{"compound": "Nb1 S1 Te1", "space_group": "P-3m1", "system": "P3m1 order with 25% unlike pairs", "method": "PBE+D3(BJ)", "E_form [eV atom⁻¹]": -0.8}
{"compound": "TiCr3S6", "space_group": "R3", "method": "DFT (LDA)", "remark": "doubtful: it includes the strain energy of another functional's geometry", "E_form [eV atom⁻¹]": -1.1}
{"compound": "Li2 O4 Rh1 Sc1", "space_group": "P-3m1", "method": "SCAN", "remark": "doubtful: the cell isn't fully relaxed", "E_form [eV atom⁻¹]": -2.3}
{"compound": "LaAlO3", "space_group": "I4/mcm", "method": "DFT (LDA)", "E_form [eV atom⁻¹]": -3.7, "lab value": "LaAlO3 (perovskite, R-3c): formation enthalpy -1801.6 kJ/mol (298 K)"}
{"compound": "Ca3 Ni1 Re1 Se7", "space_group": "I4mm", "method": "DFT-PBEsol", "E_form [eV atom⁻¹]": -0.8}
{"compound": "Cd3SeTe2", "space_group": "P-3m1", "method": "MACE-MPA-0 (machine-learned potential)", "E_form [eV atom⁻¹]": -0.4}
{"compound": "Cu3 S2 Se1", "space_group": "P-6m2", "method": "DFT (LDA)", "E_form [eV atom⁻¹]": -0.3}
{"compound": "Co1 La2 Ni1 Te6", "space_group": "R-3", "method": "DFT-PBE", "E_form [eV atom⁻¹]": -0.8}
{"compound": "SrRu2HfO6", "space_group": "Fm-3m", "method": "SevenNet-0 (machine-learned potential)", "E_form [eV atom⁻¹]": -1.4}
{"compound": "La2ScAlO6", "space_group": "P-6m2", "method": "AM05", "E_form [eV atom⁻¹]": -3.4}
{"compound": "As4 Si2 Sr3", "space_group": "C2/c", "method": "SevenNet-l3i5 (machine-learned potential)", "E_form [eV atom⁻¹]": -0.8}
{"compound": "KNaSn7", "space_group": "P3m1", "method": "r²SCAN+SOC", "remark": "doubtful: it includes the strain energy of another functional's geometry", "E_form [eV atom⁻¹]": -0.1}
{"compound": "Na3 Se4 Ta1", "space_group": "I-43m", "method": "DFT-PBE", "E_form [eV atom⁻¹]": -1.0}
{"compound": "Zr2NbSiO8", "space_group": "Cmmm", "method": "DFT-r2SCAN", "remark": "doubtful: it includes the strain energy of another functional's geometry", "E_form [eV atom⁻¹]": -3.1}
{"compound": "Hf1 N3 Ti2", "space_group": "P2/m", "method": "DFT-PBE", "E_form [eV atom⁻¹]": -1.7}
{"compound": "Al1 O7 Si2 Y1", "space_group": "C2/m", "method": "revTPSS", "remark": "doubtful: it includes the strain energy of another functional's geometry", "E_form [eV atom⁻¹]": -3.1}
{"compound": "As1 Br2 Rb1 Sr2", "space_group": "P-6m2", "method": "DFT-r2SCAN", "E_form [eV atom⁻¹]": -1.9}
{"compound": "Ba1 Be1 Te2", "space_group": "P3m1", "method": "DFT-PBEsol", "E_form [eV atom⁻¹]": -0.6}
{"compound": "ZrW2N3", "space_group": "I4/mmm", "method": "MACE-MPA-0 (machine-learned potential)", "E_form [eV atom⁻¹]": -0.6}
{"compound": "Cl3 Cs2 I3 Sr2", "space_group": "P-4m2", "method": "DFT-PBEsol", "E_form [eV atom⁻¹]": -2.2}
{"compound": "C12 Th1", "space_group": "Fm-3m", "method": "DFT-PBEsol", "E_form [eV atom⁻¹]": 1.8}
{"compound": "Fe6 Si6 Tm1", "space_group": "Cmcm", "method": "DFT-PBE", "E_form [eV atom⁻¹]": -0.5}
{"compound": "C1 Si1 Sn2", "space_group": "Cm", "method": "DFT-PBEsol", "E_form [eV atom⁻¹]": 0.5}
{"compound": "ordered Ta0.25Nb0.75P", "space_group": "C2", "method": "WC", "E_form [eV atom⁻¹]": -1.1}
{"compound": "Ni1 Pt1 Ru1 Si6", "space_group": "P3m1", "method": "DFT-PBE", "E_form [eV atom⁻¹]": -0.4}
{"compound": "Br5 K1 Sn2", "space_group": "I4/mcm", "method": "DFT-PBE", "E_form [eV atom⁻¹]": -1.1}
{"compound": "C5 Nb1 Ta2 W2", "space_group": "C2/m", "method": "PET-OMAD-S (machine-learned potential)", "E_form [eV atom⁻¹]": -0.3}
{"compound": "Ag2 O3 Si1", "space_group": "Cmcm", "method": "DFT-PBEsol", "remark": "doubtful: it includes the strain energy of another functional's geometry", "E_form [eV atom⁻¹]": -1.4}
{"compound": "Ag1 In1 Sn2", "space_group": "P-6m2", "method": "DFT-PBEsol", "E_form [eV atom⁻¹]": 0.0}
{"compound": "C1 Ti1 W1", "space_group": "P3m1", "method": "DFT (LDA)", "remark": "doubtful: it includes the strain energy of another functional's geometry", "E_form [eV atom⁻¹]": -0.5}
{"compound": "S4 Se3 Zn7", "space_group": "R3m", "system": "R3m order with 29% unlike pairs", "method": "PET-OMat-S+D3(BJ) (machine-learned potential)", "E_form [eV atom⁻¹]": -0.8}
{"compound": "Nb1 O6 Sr2 Ti1", "space_group": "P4/mmm", "method": "DFT (LDA)", "E_form [eV atom⁻¹]": -3.5}